Compound  Case  Method  Remark  Result
wurtzite AlN with 8.33% Lu on the cation sublattice  cell relaxed to zero stress, single Al₄₄Lu₄N₄₈ SQS, lowest-energy polarization inversion path found with no imposed uniformity, 48 f.u.  r2SCAN+rVV10  not checked against measurements  switching barrier 77.2 meV per formula unit
Zn/Ta co-substituted wurtzite AlN with cation-site fractions of 16.7% Zn and 8.33% Ta  zero external stress, single Al₃₆Zn₈Ta₄N₄₈ SQS cell, concerted ferroelectric switching via layered hexagonal geometry  r2SCAN+rVV10  not checked against measurements  switching barrier 203.6 meV per formula unit; energy of the reversed state relative to the start, with the dopants left in place 2.5 meV per formula unit; spontaneous polarization (half the charge switched along c) 131.1 μC/cm²
polar orthorhombic (Pca21) ZrO2 with Ti on 6.25% of the cation sites  (111) film at +3% biaxial strain, one quasi-random Zr30Ti2O64 cell, uniform polarization reversal with oxygen crossing the cation planes, through Pbcm  HSE06 on r2SCAN+rVV10 geometries  not checked against measurements; the polar phase is strongly distorted  switching barrier 207.2 meV per formula unit
wurtzite Al0.67Sc0.33N with In on 8.33% of the cation sites  stress-free, one quasi-random Al28Sc16In4N48 cell, uniform polarization reversal through the layered hexagonal structure  r2SCAN+rVV10  not checked against measurements  switching barrier 102.3 meV per formula unit; energy of the reversed state relative to the start, with the dopants left in place 3.9 meV per formula unit; spontaneous polarization (half the charge switched along c) 110.3 μC/cm²
orthorhombic (oIII, Pca2_1) HfO₂ with 1.56% of its oxygen sites left vacant without charge compensation  (001) film at +2% biaxial strain, Hf32O63 cell, lowest unconstrained path found for polarization reversal in 32 formula units  HSE06 on r2SCAN+rVV10 geometries  not checked against measurements; the path passes a structure below both polar states; the saddle is unconfirmed; its saddle is one of uniform reversal; a path that begins at a vacancy wasn't tried  switching barrier 22.3 meV per formula unit
Mg/Ta co-substituted wurtzite AlN with cation-site fractions of 25% Mg and 12.5% Ta  ε = +3% (biaxial), (0001) film, Al₃₀Mg₁₂Ta₆N₄₈ SQS supercell, collective wurtzite-to-wurtzite inversion via the layered-hexagonal geometry  HSE06 on r2SCAN+rVV10 geometries  not checked against measurements  switching barrier 55.1 meV per formula unit
wurtzite ZnO with 16.7% Cd on the cation sublattice  zero external stress, single Zn₄₀Cd₈O₄₈ SQS cell, concerted ferroelectric switching via layered hexagonal geometry  r2SCAN  not checked against measurements  switching barrier 113.1 meV per formula unit; energy of the reversed state relative to the start, with the dopants left in place 0.4 meV per formula unit; spontaneous polarization (half the charge switched along c) 80.8 μC/cm²
GaN (wurtzite), Si content 18.8% of cation sites, compensating cation vacancies 6.25% of cation sites  cell relaxed to zero stress, single Ga₃₆Si₉N₄₈ SQS, lowest-energy polarization inversion path found with no imposed uniformity, 48 f.u.  PBEsol  not checked against measurements  switching barrier 87.2 meV per formula unit